DFT results

When the (010) face of Al4Au4Co in Cmmm, orthorhombic (ISPIN = 1) is calculated with r²SCAN, the specific surface energy is 1.0 J m⁻².
We ran r²SCAN on the (130) face of Al4C4Th in I4/m, tetragonal (remark: on (130), C next to Th, H to C) and found that its E_ads(dissociated CH4, adjacent fragments, r2SCAN) is -0.23 eV.